## orthorhombic OsZrP (Pnma)
DFT (r2SCAN) results
bulk modulus: 241 GPa

## tetragonal In2ZnMg9 (P4/mmm)
DFT (r2SCAN) results
bulk modulus: 45 GPa

## ZrPdZnIn (F-43m)
DFT (r2SCAN) results
bulk modulus: 129 GPa

## monoclinic CaNaB5O9 (P21/c)
DFT (r2SCAN) results
bulk modulus: 60 GPa

## La2GaAl2 (C2/m)
DFT (r2SCAN) results
bulk modulus: 49 GPa

## tetragonal ZnRu2Ti3 (P4/mmm)
DFT (r2SCAN) results
bulk modulus: 186 GPa

## trigonal MnZnMgF6 (P-31c)
r²SCAN+U results
bulk modulus: 97 GPa

## orthorhombic Pt3Rb2S4 (Fmmm)
r²SCAN+rVV10 results
bulk modulus: 33 GPa

## HfPd5Si (P4/mmm)
DFT (r2SCAN) results
bulk modulus: 189 GPa

## monoclinic Cu2Ge2AsP3 (C2)
DFT (r2SCAN) results
bulk modulus: 88 GPa

## orthorhombic Sn4CuLa2 (Amm2)
DFT (r2SCAN) results
bulk modulus: 63 GPa

## orthorhombic FeMoSc (Imma)
DFT (r2SCAN) results
bulk modulus: 129 GPa